Calculated properties

[rev-vdW-DF2] reaction Ru(PhEt)(chd)* + O* → Ru(cyclo[C(CH2CH2)CHCHCHCHCH])(chd)* + OH* on Ru(10-15), PhEt: ethylbenzene, chd: 1,3-cyclohexadiene (remark: the barrier may be far too high, as the path may not begin at the reactant's lowest pose): dTS(C-H), breaking bond = 1.44 Å, d(H–O) at the transition state for the incipient bond = 1.21 Å, abs(ν_imag) at the TS, rigid slab = 1428 cm^-1, net Bader charge of the adsorbate at the transition state = -1.52 e, zero-point energy contribution to the forward activation barrier = -0.18 eV